At the r²SCAN+D3(BJ) level, a neutral missing I atom in ZrIBr₂ in Cmcm (32-site supercell) (remark: doubtful: the cells may differ in a second way, such as a distortion that only some of them made, so their differences needn't come from the stated change) shows a D(E) averaged from about 0.4 eV below to about 0.4 eV above EF of 0.482 states/eV per atom. At the MGGAC level, Pt₂TiMgSr in I-4m2 shows a D(E) averaged from about 0.2 eV below to about 0.2 eV above EF of 0.771 states/eV per atom. At the MS-B86bl level, Sn₄S₅ in I4/m shows a D(E) averaged from about 0.4 eV below to about 0.4 eV above EF of 0.385 states/eV per atom. At the PBEsol level, the (11-20) surface of Ge3Si2C in P3m1 (3.7 Å film) shows a theoretical energy gap of 0.50 eV.